First-principles data

gaseous Rh(thd)(CO)2, thd: 2,2,6,6-tetramethyl-3,5-heptanedionato by ωB97M-V//PBE0-D3(BJ) → ground-state spin multiplicity, M = 2S + 1 1
cubic gold (Au) (Fm-3m), Pt replacing Au at the peak of the γ-surface path for a 1/6[11-2] displacement on (111) by PBEsol on r2SCAN geometries (remark: not checked against measurements) → E_seg at the site nearest the fault plane, negative for binding 0.063 eV, E_seg at the most stable site near the fault, negative for binding 0.007 eV
wurtzite Al0.67Sc0.33N with Y on 16.7% of the cation sites, stress-free, one quasi-random Al24Sc16Y8N48 cell by r²SCAN (remark: the same calculation in r2SCAN+rVV10 missed its lab check) → thickness-extensional coupling factor squared, k_t² 25.1 %
*HCO → *CO + *H over Pt(111) by r2SCAN+rVV10//rev-vdW-DF2 (remark: the same calculation in rev-vdW-DF2 missed its lab check) → intrinsic activation energy of the surface step, from the adsorbed reactant 0.26 eV
a-InGaZnO (In:Ga:Zn = 4:2:3), O atom (bonded to 1 In and 2 Ga at 1.83 to 2.26 Å), undefected host, quenched structure no. 3 by LAK on r2SCAN geometries (remark: such values missed their lab check; a learned potential made the glass) → ¹⁷O QCC (C_Q) 5.21 MHz
Langmuir–Hinshelwood step acac(a) + HCOOH(a) → Hacac(a) + HCOO(a) over Rh(111), Hacac: acetylacetone (enol), acac: acetylacetonate by rev-vdW-DF2 (remark: not checked against measurements) → ΔE_r (each adsorbed species calculated separately) -0.51 eV
the gas-phase reaction Cu(hfac)2(NMe3) → Cu(hfac)2 + NMe3, hfac: hexafluoroacetylacetonato by r2SCAN-D4//PBE0-D3(BJ) (remark: this method missed its lab check) → bond dissociation enthalpy, ΔH_298 74.7 kJ/mol
gas-phase ion-pair formation e⁻ + TaCl2(NMe2) → TaCl(NMe2)⁺ + Cl⁻ + e⁻ by B2GP-PLYP-D3(BJ)//ωB97X-D3(BJ) (remark: not checked against measurements; a ground state's spin is unsure) → thermodynamic energy threshold E_thr at 0 K 7.93 eV